Calculated properties

Compound  System  Method  Remark  Initial-state O 1s core-level binding energy shift relative to the pristine crystal for an atom 0.7 Å from the defect center [eV]  Initial-state O 1s core-level binding energy shift relative to the pristine crystal for an atom 2.3 Å from the defect center [eV]  Initial-state O 1s core-level binding energy shift relative to the pristine crystal for an atom 2.4 Å from the defect center [eV]  Initial-state O 1s core-level binding energy shift relative to the pristine crystal for an atom 2.5 Å from the defect center [eV]  O 1s binding energy shift from the defect-free crystal in the initial-state approximation, for one atom 3.0 Å from the defect centre (lower value of 2 site types at this distance) [eV]  O 1s BE(defective) − BE(pristine), initial state only, single atom, higher-valued of 2 kinds of site at 3.0 Å from the defect centre [eV]
baddeleyite-type HfO<sub>2</sub>  pair made of Lu incorporated on the Hf sublattice and Sn incorporated on the Hf sublattice, charge -1  DFT (r2SCAN)  such values missed their lab check  -0.37  -0.13  -0.04  -0.39  -0.57  -0.31